Computed values

[DFT (LDA)] cubic perovskite strontium ferrate(IV): mean density of states in a window of roughly ±0.4 eV centred on E_F = 0.254 states/eV per atom, spin polarization near E_F = -33.89 %, maximum atom-resolved spin moment = 2.818 μ_B; vs experiment: ordered moment = 2.7 μB (cubic perovskite, for Fe, 77 K, stoichiometric, helical order)
[HISS] orthorhombic W2Ir3Co3 (Amm2, No. 38), Ir-site Ag (site 1 of 2), 1 of 12 replaced: mean density of states in a window of roughly ±0.4 eV centred on E_F = 0.291 states/eV per atom, spin polarization near E_F = 23.97 %, total spin magnetic moment of the cell = 20.46 μ_B, maximum atom-resolved spin moment = 2.182 μ_B
[DFT (LDA)] HfFeNiSi2 (I-4m2), Sb substituting for Si, 1 in 10: mean density of states in a window of roughly ±0.4 eV centred on E_F = 0.674 states/eV per atom
[SG4] orthorhombic RuPdAl2 (Cmmm, No. 65): mean density of states in a window of roughly ±0.4 eV centred on E_F = 0.244 states/eV per atom
[HISS] monoclinic Sc10Sb5As3Se2 (Pm, No. 6): mean density of states in a window of roughly ±0.4 eV centred on E_F = 0.219 states/eV per atom, Sc5Sb4Se–Sc5As4Se mixing energy (I4/m endmembers as reference) = 25.55 meV atom⁻¹
[DFT (PBEsol)] orthorhombic WAlO4 (Cmmm, No. 65), O-site B (next to 1 Al and 2 W), doped with 6.25% boron: mean density of states in a window of roughly ±0.4 eV centred on E_F = 0.137 states/eV per atom
[vdW-DF-cx] LaAuAs (P63/mmc): mean density of states in a window of roughly ±0.4 eV centred on E_F = 0.650 states/eV per atom
[AM05] MgZnCd2O4 (Pmmm): mean density of states in a window of roughly ±0.4 eV centred on E_F = 0.106 states/eV per atom, ω_max(Γ) of the simulation cell = 515.6 1/cm
[hybrid DFT (HSE06)] monoclinic NbTi3O8 (C2/m, No. 12), neutral O interstitial, 36-site supercell: mean density of states in a window of roughly ±0.4 eV centred on E_F = 0.176 states/eV per atom
[optB88-vdW] orthorhombic NbPtSi (Pnma, No. 62), Pt-site Ir, 1 of 8 replaced: mean density of states in a window of roughly ±0.4 eV centred on E_F = 0.552 states/eV per atom
[DFT (PBEsol)] rhombohedral Zr3ON (R3c, No. 161): mean density of states in a window of roughly ±0.4 eV centred on E_F = 0.449 states/eV per atom, Zr3O2–Zr3N2 mixing energy (R-3c endmembers as reference) = -11.18 meV atom⁻¹
[DFT (r2SCAN)] trigonal Ba3NbSn2O9 (P-3m1, No. 164) (remark: doubtful: the average over energy may be far from the value at the Fermi level itself, and can even change the other way): mean density of states in a window of roughly ±0.4 eV centred on E_F = 0.269 states/eV per atom
[rMS-RPBEl] CaRh3GaGe (P-6m2), neutral Ga-on-Ge antisite, 36-atom cell: mean density of states in a window of roughly ±0.4 eV centred on E_F = 0.477 states/eV per atom
[DFT (PBEsol)] orthorhombic Sc8Ag4ZnCd3 (Fmm2, No. 42): mean density of states in a window of roughly ±0.4 eV centred on E_F = 1.007 states/eV per atom, Sc2AgZn–Sc2AgCd mixing energy (Pmma endmembers as reference) = 6.281 meV atom⁻¹
[hybrid DFT (HSE06)] Ta3MoZn8 (P3m1), neutral Zn vacancy (site 4 of 4), 36-atom cell: mean density of states in a window of roughly ±0.4 eV centred on E_F = 0.331 states/eV per atom
[r2SCAN+rVV10] hexagonal TiPdSi (P-62m, No. 189), Ti-site Ta, 1 of 9 replaced: mean density of states in a window of roughly ±0.4 eV centred on E_F = 0.524 states/eV per atom
[DFT (r2SCAN)] gamma′-TaCo3, Ta-site Al, 1 of 8 replaced: mean density of states in a window of roughly ±0.4 eV centred on E_F = 0.896 states/eV per atom
[HSE12] tetragonal BaNi4Au8 (I4/mmm, No. 139), neutral B in an interstitial position, 26-site supercell: mean density of states in a window of roughly ±0.4 eV centred on E_F = 0.311 states/eV per atom
[r2SCAN+SOC] hexagonal titanium(II) sulfide (P-6m2, No. 187), Ti-site Re, 1 of 18 replaced: mean density of states in a window of roughly ±0.4 eV centred on E_F = 0.376 states/eV per atom
[hybrid DFT (HSE06)] Mg2MnIr5B2 (P4/mbm), Pd substituting for Ir (4-fold site), 1 in 20 (remark: not the ground state): mean density of states in a window of roughly ±0.4 eV centred on E_F = 0.238 states/eV per atom, spin polarization near E_F = 3.34 %, total spin magnetic moment of the cell = 15.91 μ_B, maximum atom-resolved spin moment = 4.049 μ_B
[r2SCAN+SOC] Cr3Si-type V3Ni, vanadium-site Pb, 1 of 24 replaced: mean density of states in a window of roughly ±0.4 eV centred on E_F = 1.168 states/eV per atom
[GAM] tetragonal Sc5Sb4Te (I4/m, No. 87): mean density of states in a window of roughly ±0.4 eV centred on E_F = 0.335 states/eV per atom
[DFT (PBEsol)] full-Heusler FeCo2Ge, Ge-site Al, 1 of 8 replaced: mean density of states in a window of roughly ±0.4 eV centred on E_F = 1.041 states/eV per atom, spin polarization near E_F = -63.80 %, total spin magnetic moment of the cell = 43.46 μ_B, maximum atom-resolved spin moment = 2.825 μ_B
[hybrid DFT (HSE06)] Sr3HfAl2O9 (P-3m1): mean density of states in a window of roughly ±0.4 eV centred on E_F = 0.406 states/eV per atom
[DFT (PBEsol)] hexagonal Hf5Si3 (P6_3/mcm, No. 193): mean density of states in a window of roughly ±0.4 eV centred on E_F = 0.477 states/eV per atom
[revTPSS] trigonal ordered Sn0.25Si0.25Ge0.5 (P3m1, No. 156), Sn-site Bi (next to 4 Ge), doped with 25% bismuth: mean density of states in a window of roughly ±0.4 eV centred on E_F = 0.218 states/eV per atom
[hybrid DFT (HSE06)] AlB2-type titanium diboride, Ti-site Sr, 1 of 8 replaced: mean density of states in a window of roughly ±0.4 eV centred on E_F = 0.145 states/eV per atom
[DFT (PBEsol)] hexagonal niobium(IV) carbide (P6_3/mmc, No. 194), neutral Nb vacancy defect (site 1 of 2), 48-site supercell: mean density of states in a window of roughly ±0.4 eV centred on E_F = 0.340 states/eV per atom
[DFT (PBEsol)] tetragonal Ti2Co3Al (P4/mmm, No. 123), neutral Co vacancy defect (next to 4 Al and 4 Ti), 24-site supercell: mean density of states in a window of roughly ±0.4 eV centred on E_F = 0.860 states/eV per atom, spin polarization near E_F = 13.11 %, total spin magnetic moment of the cell = 4.333 μ_B, maximum atom-resolved spin moment = 0.801 μ_B
[rev-vdW-DF2] rhombohedral Sr2CuGa (R3m, No. 160): mean density of states in a window of roughly ±0.4 eV centred on E_F = 0.796 states/eV per atom
[r2SCAN+rVV10] Hf3Cu2Zn3 (P-62m), Ag substituting for Cu, 1 in 6: mean density of states in a window of roughly ±0.4 eV centred on E_F = 0.679 states/eV per atom
[mBEEF] tetragonal TiNbMo2Al12 (I4/mmm, No. 139), neutral N in an interstitial position, 32-site supercell: mean density of states in a window of roughly ±0.4 eV centred on E_F = 0.286 states/eV per atom